Calculated properties

With PBEsol + Boltzmann transport, we obtain for Lu₂Ni₂In (space group Cmmm) (with lattice parameters ordered a < b) (remark: the same calculation in r2SCAN missed its lab check) a phonon-limited electrical resistivity along a at 373 K of 12.9 micro-ohm cm, an electron-phonon resistivity at 373 K along [010] of 40.9 micro-ohm cm, a ρph along the c axis at 373 K of 16.2 micro-ohm cm and a directionally averaged electron-phonon resistivity at 373 K of 18.3 micro-ohm cm.